When a complex of a native O interstitial and Zr at the Si position in α-quartz silica (total magnetic moment 2 μB for q = +2 and 1 μB for q = +1) is calculated with r2SCAN (remark: it has rearranged away from the named sites; one vibration describes it poorly; such values missed their lab check), the effective harmonic phonon energy of the q = +2 potential energy curve in the +2/+1 configuration coordinate diagram is 24 meV, the SHR in charge state +1, from the geometry of charge state +2 is 52 and the effective harmonic phonon energy of the q = +1 potential energy curve in the +2/+1 configuration coordinate diagram is 29 meV.

When Nb on Hf's site next to interstitial F in monoclinic HfO2 [P21/c] (in its lowest form at each charge) is calculated with r2SCAN (remark: not checked against measurements), the relaxation volume in charge state 0 is 0.2 Å³, the dE_f/dε for biaxial strain in the (001) plane, tension positive, q = 0 is 86 meV/% and the strain coefficient of the formation energy for uniaxial stress along [100], tension positive, charge state q = 0 is 38 meV/%.

We ran r2SCAN on an O atom (bonded to 2 In and 1 Ga at 1.82 to 2.12 Å) in amorphous mixed oxide of indium, gallium and zinc in the atomic proportions 1:4:1 (non-defective cell, melt-quench realization 8) (remark: such values missed their lab check; a learned potential made the glass) and found that its NQCC C_Q for ¹⁷O is 5.10 MHz and its asymmetry parameter η of the electric field gradient tensor is 0.55.

When a complex of Sc at the Hf position and F at the O position in ordered Hf0.5Zr0.5O2 [Pc] (polar orthorhombic phase, Hf and Zr in alternate (001) planes, charge +1, spin 1/2, on the O site with 2 Hf and 1 Zr at a mean 2.11 Å, about C1 symmetry, nucleus: O with 1 Hf at 2.02 Å, 1 Zr at 2.13 Å and 1 Sc at 2.14 Å, 2.78 Å from the atom with the most spin) is calculated with DD-PBE0 on HSE06 geometries (remark: a lower, rearranged state exists), the isotropic ¹⁷O hyperfine constant A_iso is -4.10 MHz, the anisotropic ¹⁷O hyperfine coupling constant b (A∥ = a + 2b) is -4.28 MHz, the ¹⁷O nuclear quadrupole coupling e²Qq/h is 1.73 MHz and the local spin population from Voronoi analysis is 0.023 electrons.